According to LAK on r2SCAN geometries, an O atom (bonded to 2 In and 2 Ga; 3.39 Å from the defect) at an O vacancy holding one H (charge -1; as H on metal; the missing O was bonded to 1 In and 2 Ga; nearest metals In at 1.5 Å, Ga at 1.7 Å, Ga at 2.7 Å, Ga at 3.5 Å and In at 3.7 Å) in In-Ga-O in the amorphous phase (In:Ga at. ratio 1:1) (remark: such values missed their lab check; a learned potential made the glass; metals trap two of the electrons, and in HSE06 such forms are almost never as stable as charge +1) has an electric quadrupole coupling constant C_Q of the O-17 nucleus of 3.27 MHz.
According to r2SCAN + transition-state theory with r2SCAN vibrations, the Al vacancy on Al/Cu-terminated C2/m CuAl(20-1) (top atoms shifted to the lowest form found in the cut's own cell, cell with β = 125°) (remark: this method missed its lab check on pure metals' adatoms; its lowest form is Cu vacancy plus Cu on Al's site; this form of the face wouldn't be stable in equilibrium) has a log10 D of the defect itself, not weighted by its concentration, in cm²/s at 300 °C along [0-10] of -8.8, a log10 of the surface mass-transport diffusivity δD (cm³/s) at 100 °C along [0-10], stoichiometric crystal of -24.1, a log10 of the surface mass-transport diffusivity δD (cm³/s) at 300 °C along [0-10], stoichiometric crystal of -19.1 and a log10 of the surface mass-transport diffusivity δD (cm³/s) at 400 °C along [0-10], stoichiometric crystal of -17.8.
According to r²SCAN, t-Hf0.5Zr0.5O2:Gd (P42/nmc) with 6.25% Gd on the cation sublattice and 1.56% charge-compensating V_O on the O sublattice (0 GPa, Hf15Zr15Gd2O63 quasirandom supercell, single configuration) (remark: the same calculation in r2SCAN+rVV10 missed its lab check; the tetragonal cell has distorted in this method) has a total energy difference with respect to the polar Pca2_1 polymorph of 18.5 meV per formula unit.
At the r²SCAN level, an O atom (bonded to 1 In and 2 Zn; 3.29 Å from the defect) at interstitial H (charge +1; as a hydroxyl; nearest metals Zn at 2.6 Å, In at 2.7 Å, Zn at 2.8 Å, In at 2.9 Å and In at 3.2 Å) in In-Zn-O in the amorphous phase (In:Zn at. ratio 5:1) (remark: not checked against measurements; a learned potential made the glass; without the cell's charged background, about 0.2 eV higher per unit of positive charge; with the core hole its sign may differ) shows an initial-state ΔBE(O 1s) vs. the O mean in the defect-free film of -0.21 eV and an initial-state O 1s core-level binding energy shift relative to the same atom in the defect-free structure of 0.21 eV.
At the optB86b-vdW on r2SCAN geometries level, vacancy-mediated migration of Ru in tetragonal Mo2N in I41/amd (on the Mo sublattice, in a pair with one Mo vacancy) (remark: the same calculation in r2SCAN missed its lab check; the host's order may not be its lowest; the perfect host can distort, which makes this less sure; may not be converged with the cell's size; a lower path may be missing) shows an E_a for diffusion at constant c_v of 2.15 eV.
At the HSE06 + Boltzmann transport with a constant relaxation time level, rhombohedral Sr2Au6Ga3 in R-3c (r2SCAN-relaxed structure) (remark: the same calculation in r2SCAN missed its lab check on Hall coefficients for a constant mean free path) shows an ordinary Hall coefficient R_0 at 295 K in a weak field parallel to a (negative for electron-like carriers) of -13.3 ×10⁻¹⁰ m³/C, an ordinary Hall coefficient R_0 in the low-field limit (T = 295 K, H ∥ c, negative for electrons) of -6.17 ×10⁻¹⁰ m³/C and an ordinary ⟨R_H⟩ (295 K, B → 0, orientation average) of -10.9 ×10⁻¹⁰ m³/C.
According to r2SCAN+rVV10//rev-vdW-DF2, the reaction SiHBr2* → SiBr2* + H* on Si-terminated ZrSi2(021) (axes c < a < b) (remark: the same calculation in rev-vdW-DF2 missed its lab check) has an E_a from the adsorbed reactant of 0.40 eV.
According to HSE06-D3(BJ)//r2SCAN+rVV10, the reaction Hf* + F* + CH3OH(g) → Hf(OCH3)* + HF(g) at a top Hf atom (originally bonded to 6 F) on HfF4(100) (1.52 nm² cell) (remark: not checked against measurements) has a reaction energy for uptake of the ligand of -0.10 eV.
According to HSE06 + Boltzmann transport with a constant mean free path, orthorhombic TaPt2 in Cmcm (r2SCAN-optimized geometry, lattice parameters a > b > c) (remark: the same calculation in r2SCAN missed its lab check) has an ordinary Hall coefficient R_0 at 295 K in a weak field parallel to a (negative for electron-like carriers) of 2.46 ×10⁻¹⁰ m³/C, an ordinary Hall coefficient for B ∥ b and ω_cτ ≪ 1 at 295 K (R_H < 0 for electrons) of 0.253 ×10⁻¹⁰ m³/C, an ordinary Hall coefficient R_0 in the low-field limit (T = 295 K, H ∥ c, negative for electrons) of 1.56 ×10⁻¹⁰ m³/C and an ordinary ⟨R_H⟩ (295 K, B → 0, orientation average) of 1.42 ×10⁻¹⁰ m³/C.
According to r2SCAN+rVV10, one adsorbed Ir atom at a B-type step (triangular microfacet) of Ir(111) with an alternating Ir–Ni step edge (remark: the adatom is metastable, as it's lower once it enters or rearranges the surface; the slab's magnetism may be an artefact; the added element's arrangement is assumed) has an adsorption energy difference between the foot of the step and the terrace (step minus terrace, negative if the step is favored) of -0.992 eV.
At the r2SCAN+rVV10 level, atomic F adsorbed on bare α-Al2O3(0001) (coverage 0.73 per nm²) (remark: the gap nearly closes, so it's sensitive to the cell and method) shows an adsorbate charge state from Bader charge analysis (net charge, electron gain negative) of -0.88 e, a shift in the local vacuum level above the surface upon adsorption of 0.60 eV and an absolute net spin population of the adsorbate from Hirshfeld analysis of 0.01 Bohr magnetons.
At the LAK on r2SCAN geometries level, an O atom (bonded to 1 In, 1 Ga and 2 Zn; 2.71 Å from the defect) at an O vacancy holding two H (charge 0; as two H on metals; the missing O was bonded to 2 In and 2 Ga; nearest metals Ga at 1.7 Å, Ga at 2.2 Å, In at 2.4 Å, In at 2.4 Å and Zn at 3.6 Å) in a-InGaZnO (In:Ga:Zn = 4:2:3) (remark: such values missed their lab check; a learned potential made the glass) shows an electric quadrupole coupling constant C_Q of the O-17 nucleus of -1.70 MHz.
At the HSE06 on r2SCAN geometries level, O_i at the core of the undissociated screw dislocation in cubic Si in Fd-3m (Burgers vector 1/2⟨110⟩, line along ⟨110⟩, core structure: glide set, reconstructed with a double period, one defect per 15.4 Å of line) (remark: the same calculation in r2SCAN missed its lab check; the clean core has a lower form, which was corrected for) shows an E_b to the dislocation (E_b > 0 attractive), E_F − E_VBM = 0.22 eV of 1.35 eV and an E_b to the dislocation (E_b > 0 attractive), E_F − E_VBM = 0.95 eV of 1.35 eV.
At the r²SCAN level, an O atom (bonded to 1 Ga and 2 Zn; 3.88 Å from the defect) at interstitial H (charge -1; as H on metal; nearest metals Zn at 1.5 Å, Ga at 2.1 Å, In at 3.3 Å, Zn at 3.4 Å and Ga at 3.5 Å) in a-InGaZnO (In:Ga:Zn = 1:2:1) (remark: not checked against measurements; a learned potential made the glass; usually not the lowest form at this charge; includes a lasting rearrangement of the glass; without the cell's charged background, about 0.2 eV higher per unit of positive charge; with the core hole its sign may differ) shows an initial-state ΔBE(O 1s) vs. the O mean in the defect-free film of -0.69 eV and an initial-state O 1s core-level binding energy shift relative to the same atom in the defect-free structure of -0.14 eV.
According to r2SCAN + SOC + Boltzmann transport with a constant mean free path, LaPd2Al2 in P4/nmm (r2SCAN structure) (remark: the same calculation in r2SCAN missed its lab check; the mean Hall coefficient's sign depends on the scattering that is assumed; so anisotropic that a polycrystal's value can lie far from the mean) has an ordinary Hall coefficient R_0 at 295 K in a weak field parallel to a (negative for electron-like carriers) of -1.09 ×10⁻¹⁰ m³/C, an ordinary Hall coefficient R_0 in the low-field limit (T = 295 K, H ∥ c, negative for electrons) of 0.816 ×10⁻¹⁰ m³/C and an ordinary ⟨R_H⟩ (295 K, B → 0, orientation average) of -0.458 ×10⁻¹⁰ m³/C.
According to optB88-vdW//r2SCAN+rVV10, bis(2,4-dimethylpentadienyl)ruthenium adsorbed on a full inhibitor layer of bis(dimethylamino)dimethylsilane (bound by SiMe2(NMe2)2 + H* → SiC4H12N* + C2H7N; 0.7 per nm²) on methylated amorphous SiO2 (a model of SiOCH), with 2.8 Si-CH3 and 1.4 OH per nm² (1.45 nm² cell) (remark: not checked against measurements; one patch of a glass that a learned potential made; the slab may have a lower form) has an E_ads of the molecule (negative = bound) of -0.99 eV.